ordered In0.5Ga0.5N (space group Pm, No. 6), cadmium incorporated on the gallium sublattice (site 2 of 3), 1-in-6 replacement by LDA → theoretical HOMO-LUMO gap 0.000 eV
Al6GaN3P4 (space group R3m, No. 160), neutral missing aluminum atom (site 1 of 6), simulation box of 42 atoms by LDA → theoretical HOMO-LUMO gap 0.000 eV
ordered Sn0.25Si0.25Ge0.5 (space group Pmm2, No. 25), neutral missing germanium atom (site 3 of 6), simulation box of 32 atoms by optPBE-vdW → theoretical HOMO-LUMO gap 0.000 eV
laitakarite (Bi4Se3) by rVV10 → theoretical HOMO-LUMO gap 0.000 eV
CuIrS2 (space group P2_1/m, No. 11), titanium incorporated on the iridium sublattice, 1-in-8 replacement by HSE06 → theoretical HOMO-LUMO gap 1.534 eV, net spin magnetic moment per cell 1 μ_B, maximum local spin moment 0.875 μ_B
LiNbO3-type zinc metastannate (space group R3c, No. 161), vanadium incorporated on the tin sublattice, 1-in-8 replacement by HSE06 → theoretical HOMO-LUMO gap 2.694 eV, net spin magnetic moment per cell 1 μ_B, maximum local spin moment 0.991 μ_B
CaSb (space group P-62m, No. 189) by HSE06 → theoretical HOMO-LUMO gap 0.000 eV
InGa5As3Sb3 (space group Pm), Hg substituting for Ga (site 5 of 5), 1 in 10 by optPBE-vdW → theoretical HOMO-LUMO gap 0.000 eV
ordered GeSb2Se0.5Te3.5 (space group Pm, No. 6), lead incorporated on the antimony sublattice (site 3 of 4), 1-in-8 replacement by HSE06 → theoretical HOMO-LUMO gap 0.000 eV
huntite-type B4Fe3LaO12, neutral missing boron atom (site 2 of 2), simulation box of 40 atoms by HSE06 (remark: not the ground state) → theoretical HOMO-LUMO gap 1.370 eV, net spin magnetic moment per cell 27 μ_B, maximum local spin moment 4.207 μ_B
stannite-type copper cadmium tin sulfide by CAM-B3LYP → theoretical HOMO-LUMO gap 3.662 eV
2H-gallium arsenide, molybdenum incorporated on the gallium sublattice, 1-in-18 replacement by PBEsol → theoretical HOMO-LUMO gap 0.000 eV
B6Ba2O12Pb (space group R-3, No. 148), neutral missing barium atom, simulation box of 42 atoms by TASK → theoretical HOMO-LUMO gap 2.905 eV
ordered Ga0.5Al0.5P0.125As0.875 (space group R3, No. 146), tin incorporated on the aluminum sublattice (site 2 of 2), 1-in-8 replacement by r²SCAN+D3(BJ) → theoretical HOMO-LUMO gap 0.000 eV
Al5As3InN3 (space group Cm, No. 8), antimony incorporated on the arsenic sublattice (site 2 of 3), with 16.7% antimony by HSE06 → theoretical HOMO-LUMO gap 0.000 eV
4H-germanium (space group P6_3/mmc, No. 194), substitutional titanium (site 2 of 2), 1-in-32 replacement by GFN1-xTB (tight binding) → theoretical HOMO-LUMO gap 0.000 eV
HfSnTe4 (space group Cmc21) by LDA → theoretical HOMO-LUMO gap 0.109 eV
β-lead dioxide by r2SCAN → theoretical HOMO-LUMO gap 0.000 eV
CrF6MgRb (space group P312, No. 149), manganese incorporated on the chromium sublattice, 1-in-6 replacement by PBE0-1/3 → theoretical HOMO-LUMO gap 5.616 eV, net spin magnetic moment per cell 19 μ_B, maximum local spin moment 3.484 μ_B
F8Ge2V (space group C2/m, No. 12), neutral native germanium interstitial, simulation box of 33 atoms by DD-RSH-CAM → theoretical HOMO-LUMO gap 3.789 eV, net spin magnetic moment per cell 5 μ_B, maximum local spin moment 1.636 μ_B
La3O3Sb (space group P-1, No. 2), germanium incorporated on the antimony sublattice, 1-in-4 replacement by r²SCAN+D3(BJ) → theoretical HOMO-LUMO gap 0.000 eV
Ge5Sn (space group P3m1, No. 156) by HSE06 → theoretical HOMO-LUMO gap 0.123 eV
Li2CuO2 (space group C2/m) by HSE06 → theoretical HOMO-LUMO gap 2.911 eV, maximum local spin moment 0.668 μ_B [experiment: Li2CuO2 (Immm): ordered moment = 0.92 μB (for Cu, very low temperature)]
AlIn6Sb7 (space group I-4m2, No. 119), neutral missing indium atom (site 2 of 3), simulation box of 28 atoms by optB88-vdW → theoretical HOMO-LUMO gap 0.000 eV